DFT results

According to HSE, Th2SbON in I-4m2 has a calculated minimum direct band gap of 1.01 eV.
At the r²SCAN level, monoclinic Bi$_3$TcO$_7$ in P2$_1$ shows a ΔE$_f$ of -1.4 eV atom⁻¹.
At the r2SCAN+rVV10 level, TaN2 in C2/m shows a cell volume per atom of 14 A^3/atom.
According to r²SCAN, tetragonal RuSiO$_4$ in I$\bar{4}$ has a magnetic moment per atom of 0.0 μB per atom.
At the r2SCAN+U level, Sr2NiRhO6 in I4/m shows a maximum on-site magnetic moment of 1.66 μB, a spontaneous magnetization of 0.00 T and a magnetic energy difference ΔE = E$_{other}$ − E$_{FM}$ (lowest-energy other order) of -18.5 meV per magnetic atom.
At the r²SCAN level, monoclinic PrH$_3$ (praseodymium trihydride) in C2/m shows a cell volume per atom of 10 A^3/atom.
At the BEEF-vdW against the same mixture relaxed again level, tetragonal TiW$_2$Ni in P4/nmm (compare: mixture) shows an E(compound) − E(competing-phase mixture) in BEEF-vdW of 29 meV per atom.
According to r²SCAN, hexagonal Cr$_3$Fe$_3$BP$_2$ in P$\bar{6}$2m has a bulk modulus of 176 GPa.
According to r2SCAN+rVV10, CuGe2Sb2 in R3 has a ρ$_{calc}$ of 5.88 g/cm3, a formation energy with respect to competing phases of 146 meV per atom, an atomisation energy per atom of 3.42 eV atom⁻¹ and a total DOS at the Fermi energy of 0.18 per eV per atom.
According to r2SCAN+rVV10, the (001) surface plane of tetragonal CdIn$_2$SiAs$_4$ in I$\bar{4}$2m has a surface energy per unit area of 0.9 J m⁻².
According to r²SCAN, triclinic Ba$_3$RhAs$_3$ in P$\bar{1}$ (spin-paired calculation) has a ΔE$_f$ of -1.0 eV atom⁻¹.
According to r2SCAN+rVV10, monoclinic SbPSe$_4$ in C2/m has a calculated band-gap energy of 0.5 eV.